- Ni2AlO4(311) [Fd-3m]: r²SCAN surface energy per unit area 1.59 J/m^2
- NaTl2AgMo9Se11 [Cc], temperature: 300: r²SCAN c-axis lattice thermal conductivity at 300 K from the Boltzmann transport equation with r2SCAN 0.30 W m⁻¹ K⁻¹
- NbW3 [Immm], (015) surface: r²SCAN surface energy per unit area 3.69 J/m^2
- LaPt2Si2 [I4/mmm], (102) surface: r²SCAN work function φ 4.08 eV
- HfNbBi2 [P21/m]: r²SCAN+D4 density 10.89 g cm⁻³, energy relative to competing phases -20 meV/atom, DOS at the Fermi level 0.26 per eV per atom
- LiAl(CN2)2 [Pbcn]: HSEsol calculated min. direct gap 4.84 eV, density 2.44 g cm⁻³, energy relative to competing phases 19 meV/atom
- chalcopyrite BeGeN2, temperature: 300: r²SCAN c-axis lattice thermal conductivity at 300 K from the Boltzmann transport equation with r2SCAN 88.37 W m⁻¹ K⁻¹
- Lu3SbTe2 [P-3m1], start: r²SCAN: G₀W₀@r²SCAN inelastic lifetime τ of 2 eV electrons in the G0W0 approximation 4.8 fs, G0W0 electron inelastic mean free path at 2 eV 1.7 nm, G0W0 quasiparticle lifetime of holes 2 eV below the Fermi level 14.8 fs, G0W0 hole inelastic mean free path at 2 eV 4.8 nm, G0W0 electron inelastic mean free path at 5 eV 0.5 nm
- delafossite AgScO2 [R-3m], wavelength: 193: HSE06 with independent particles, at long wavelengths zero-frequency refractive index n(0) from HSE06 bands in the IPA 2.13, zero-frequency IPA birefringence from the HSE06 band structure 0.095
- CdSb2I2 [R-3m], temperature: 300: r²SCAN+D4 lattice thermal conductivity along the most conductive direction at 300 K (BTE, r2SCAN) 2.70 W m⁻¹ K⁻¹, average LTC at 300 K excluding isotope scattering, from r2SCAN Boltzmann transport calculations 1.86 W m⁻¹ K⁻¹, four-phonon scattering rate of heat-carrying phonons normalized to their total rate at 300 K (Boltzmann equation, r2SCAN functional) 16.0 %, thermal-conductivity-weighted median phonon mean free path at 300 K from r2SCAN BTE calculations 16.9 nm, κph,a (300 K, r2SCAN BTE) 2.70 W m⁻¹ K⁻¹, b-axis κl at T = 300 K obtained by solving the BTE with the r²SCAN functional 2.70 W m⁻¹ K⁻¹
- BaTi6O13 [P-1]: r²SCAN bulk modulus B 137 GPa
- CrB2 [P63/mmc]: r²SCAN density 5.26 g cm⁻³, energy relative to competing phases 11 meV/atom, cohesive energy 5.63 eV atom⁻¹, DOS at the Fermi level 0.31 per eV per atom [measured: CrB2 (P6/mmm): density = 5.22 g/cm³ (pycnometry)]
- BaSnGe [Pnma]: HSE06 calculated energy band gap 0.78 eV
- CdTiO3 [R3c]: r²SCANh electronic part of the relative permittivity (εel) 5.28, min. optical phonon freq. (Γ point) 101 cm^-1, highest Γ-point phonon frequency including LO–TO splitting 810 cm^-1
- ordered InAs0.6P0.4 [Imm2]: r²SCAN+rVV10 bulk modulus B 64 GPa
- Hg2Te [P-3m1]: G₀W₀@r²SCAN inelastic lifetime τ of 2 eV electrons in the G0W0 approximation 6.4 fs, G0W0 electron inelastic mean free path at 2 eV 6.3 nm, G0W0 electron inelastic mean free path at 5 eV 3.2 nm, G0W0 quasiparticle lifetime of holes 2 eV below the Fermi level 3.2 fs, G0W0 hole inelastic mean free path at 2 eV 2.6 nm
- Mg2Fe3GeSi2N8 [P1]: r²SCAN+DMFT at 600 K with a fixed double counting, paramagnetic, with an assumed rate for phonons (remark: sensitive to the assumed scattering) paramagnetic DMFT Seebeck coefficient at 600 K -15 uV/K
- CoTi6N4 [Cmcm]: r²SCAN formation energy -1.55 eV atom⁻¹
- FeTe2 [Pa-3]: r²SCAN max. atomic moment 3.18 μB, μ_0M_s 0.00 T, magnitude of the spin polarization at the Fermi level 0.00 %, energetic preference for ferromagnetism over the lowest-lying alternative ordering -66 meV per magnetic atom
- ordered In0.5Ga1.5O3 [R-3], temperature: 300, bands: hse06, carriers: electrons, doping: 19: strained cells' levels (r²SCAN, without spin-orbit coupling) electron deformation potential 8.7 eV
- Ni2PtO4 [Cmmm], temperature: 300: Boltzmann equation in r²SCAN+U r2SCAN+U BTE mode-averaged phonon linewidth normalized by frequency at 300 K 2.31 %, wave-like tunneling fraction of the lattice thermal conductivity at 300 K from the Boltzmann transport equation with r2SCAN+U 1.12 %
- cinnabar HgTe, temperature: 300, bands: hse06, carriers: electrons, doping: 19: phonons at Γ and the response to a field (r²SCAN+rVV10) static permittivity entered in the AMSET transport calculation 32.7, effective polar optical phonon energy 9 meV
- NiCuSi4 [P4/mmm], spin-orbit: if heavy: isotropic Eliashberg theory in r²SCAN superconducting critical temperature Tc from the isotropic Eliashberg equations 2.3 K
- Cs2Au5In8 [P-3m1]: r²SCAN atomic volume 29.8 Å3/atom
- BeWSiO6 [P312]: r²SCAN ε_elec from r2SCAN 5.47
- LaZr6Ni7In3Bi4 [R3]: r²SCAN net spin moment 0.00 μB per atom
- LiBeN [P4/nmm]: r²SCAN+rVV10 formation energy -1.00 eV atom⁻¹
- MgBeSiO4 [Cmcm]: r²SCAN electronic part of the relative permittivity (εel) 2.86, min. optical phonon freq. (Γ point) 191 cm^-1, highest Γ-point phonon frequency including LO–TO splitting 1105 cm^-1
- MgMo3Te4I4(10-11) [R3m]: r²SCAN+rVV10 surface energy per unit area 0.33 J/m^2
- CsNa8Br [Amm2]: optB86b-vdW density 1.65 g cm⁻³, DOS at the Fermi level 0.473 per eV per atom
- ordered Ge0.5Si0.5O2 [Cmmm], temperature: 300: r²SCAN+rVV10 c-axis lattice thermal conductivity at 300 K from the Boltzmann transport equation with r2SCAN 71.96 W m⁻¹ K⁻¹
- wurtzite BeO [P63mc]: Boltzmann equation in the hybrid HSE06 off-diagonal fraction κOD/κL at 300 K from phonon Boltzmann transport at the HSE06 level 0.00 %, max/min LTC anisotropy at 300 K (DFT-HSE06 + BTE) 1.01, lattice thermal conductivity along the least conductive direction at 300 K (BTE, HSE06) 386.10 W m⁻¹ K⁻¹, phonon ⟨Γ/ω⟩ at 300 K (HSE06, BTE) 0.20 %, Tr(κph)/3 at 300 K at the HSE06 level 388.93 W m⁻¹ K⁻¹ [measured: thermal conductivity = 210 W/(m K) (300 K)]